[DFT-r2SCAN] Se4TeZn5 (R3m, rhombohedral): n (E ⊥ c) = 2.604, n (E ∥ c) = 2.596
[DFT-r2SCAN] YAgSeS (P21): refractive index for light polarized at θ = 86° from z and φ = 0° from x = 2.637, refractive index for light polarized at θ = 4° from z and φ = 180° from x = 2.758, refractive index for light polarized along the b axis = 2.766
[DFT-r2SCAN] HgS2Zn (P-4m2, tetragonal): n (E ⊥ c) = 2.661, n (E ∥ c) = 2.667
[DFT-r2SCAN] In2P4SnZn (I-42m, tetragonal): n (E ⊥ c) = 3.185, n (E ∥ c) = 3.182
[DFT-r2SCAN] Al3B4NdO12 (R32, rhombohedral): n (E ⊥ c) = 1.793, n (E ∥ c) = 1.718 [experiment: refractive index 1.79 (huntite, in the basal plane), refractive index 1.72 (huntite, along c)]
[DFT-r2SCAN] Nb2O8ZnZr (P2, monoclinic): refractive index for light polarized along the b axis = 2.186, refractive index for light polarized at θ = 54° from z and φ = 180° from x = 2.273, refractive index for light polarized at θ = 36° from z and φ = 0° from x = 2.332
[DFT-r2SCAN] ZnInGaTe4 (I-4): n (E ⊥ c) = 3.017, n (E ∥ c) = 2.975
[DFT-r2SCAN] BiCa2MgSb (Cmc21, orthorhombic): refractive index for light polarized along the a axis = 3.213, refractive index for light polarized along the b axis = 3.241, n (E ∥ c) = 3.182
[DFT-r2SCAN] β-GaO(OH) (Pmn21): refractive index for light polarized along the a axis = 1.905, refractive index for light polarized along the b axis = 1.918, n (E ∥ c) = 1.904 [experiment: GaO(OH) (orthorhombic, Pnma): refractive index 1.84]
[r2SCAN and r2SCAN+rVV10] AsSe2 (C2, monoclinic): refractive index for light polarized at θ = 1° from z and φ = 0° from x = 2.629, refractive index for light polarized along the b axis = 3.274, refractive index for light polarized along the a axis = 3.539
[DFT-r2SCAN] CaLaO6SbSr (Pc, monoclinic): refractive index for light polarized at θ = 13° from z and φ = 0° from x = 1.938, refractive index for light polarized along the b axis = 1.955, refractive index for light polarized at θ = 77° from z and φ = 180° from x = 1.964
[r2SCAN and r2SCAN+rVV10] Se4SnZn2 (I-42m, tetragonal): n (E ⊥ c) = 2.657, n (E ∥ c) = 2.697
[DFT-r2SCAN] Cu2InAlSeS3 (P1): refractive index for light polarized at θ = 36° from z and φ = −33° from x = 2.679, refractive index for light polarized at θ = 82° from z and φ = −135° from x = 2.697, refractive index for light polarized at θ = 55° from z and φ = 129° from x = 2.720
[DFT-r2SCAN] CaN4WZn2 (Pmn21, orthorhombic): refractive index for light polarized along the a axis = 2.410, refractive index for light polarized along the b axis = 2.426, n (E ∥ c) = 2.449
[r2SCAN and r2SCAN+rVV10] Au2CaSe4Sn (I222, orthorhombic): refractive index for light polarized along the a axis = 2.904, refractive index for light polarized along the b axis = 2.466, n (E ∥ c) = 2.669
[DFT-r2SCAN] In2S3SeZn (P1, triclinic): refractive index for light polarized at θ = 69° from z and φ = 133° from x = 2.424, refractive index for light polarized at θ = 49° from z and φ = 22° from x = 2.434, refractive index for light polarized at θ = 49° from z and φ = −118° from x = 2.442
[r2SCAN and r2SCAN+rVV10] AlAsIn2Se3 (Cm, monoclinic): refractive index for light polarized at θ = 70° from z and φ = 0° from x = 2.667, refractive index for light polarized along the b axis = 2.700, refractive index for light polarized at θ = 20° from z and φ = 180° from x = 2.744
[DFT-r2SCAN] Ba4SbPO (I4mm): n (E ⊥ c) = 2.766, n (E ∥ c) = 2.716
[DFT-r2SCAN] Cl3NPr4S3 (P63mc, hexagonal): n (E ⊥ c) = 2.263, n (E ∥ c) = 2.363
[DFT-r2SCAN] AgCu2TaS4 (P-42m): n (E ⊥ c) = 2.342, n (E ∥ c) = 2.225
[DFT-r2SCAN] defect chalcopyrite HgGa2Te4 (I-4): n (E ⊥ c) = 3.180, n (E ∥ c) = 3.144
[r2SCAN and r2SCAN+rVV10] F7In3Zr (P1, triclinic): refractive index for light polarized at θ = 54° from z and φ = 85° from x = 1.913, refractive index for light polarized at θ = 49° from z and φ = −43° from x = 2.037, refractive index for light polarized at θ = 61° from z and φ = −161° from x = 2.105
[DFT-r2SCAN] Rb2S2 (P-62m): n (E ⊥ c) = 1.667, n (E ∥ c) = 1.836
[DFT-r2SCAN] O10Sn2Ti3 (Cmm2, orthorhombic): refractive index for light polarized along the a axis = 2.352, refractive index for light polarized along the b axis = 2.278, n (E ∥ c) = 2.465
[DFT-r2SCAN] chalcopyrite CdSnP2 (I-42d): n (E ⊥ c) = 3.243, n (E ∥ c) = 3.288 [experiment: refractive index 3.1 (chalcopyrite, at 1600 nm, in the basal plane), refractive index 3.1 (chalcopyrite, at 1600 nm)]
[r2SCAN and r2SCAN+rVV10] CaBr2·6H2O (P321): n (E ⊥ c) = 1.620, n (E ∥ c) = 1.574
[DFT-r2SCAN] CaGe4O9 (C2, monoclinic): refractive index for light polarized at θ = 79° from z and φ = 0° from x = 1.796, refractive index for light polarized along the b axis = 1.807, refractive index for light polarized at θ = 11° from z and φ = 180° from x = 1.826
[DFT-r2SCAN] AsSe3Tl3 (R3m, rhombohedral): n (E ⊥ c) = 3.322, n (E ∥ c) = 3.103 [experiment: refractive index 3.331 (at 11000 nm, in the basal plane), refractive index 3.152 (at 11000 nm, along c)]
[r2SCAN and r2SCAN+rVV10] CaF12P2 (P-4m2, tetragonal): n (E ⊥ c) = 1.365, n (E ∥ c) = 1.361
[DFT-r2SCAN] 3R-Se2W: n (E ⊥ c) = 3.802, n (E ∥ c) = 2.513 [experiment: Se2W (2H, P63/mmc): refractive index 4.35 (single crystal, in the basal plane, 298 K, long-wavelength limit, interference fringes); Se2W (P63/mmc): refractive index 4.5 (at 589 nm, only one index listed)]
[DFT-r2SCAN] Al2SnO(BO3)2 (R32): n (E ⊥ c) = 1.745, n (E ∥ c) = 1.611
[DFT-r2SCAN] LaN3V (P1, triclinic): refractive index for light polarized at θ = 47° from z and φ = −107° from x = 2.983, refractive index for light polarized at θ = 66° from z and φ = 139° from x = 3.241, refractive index for light polarized at θ = 53° from z and φ = 30° from x = 3.424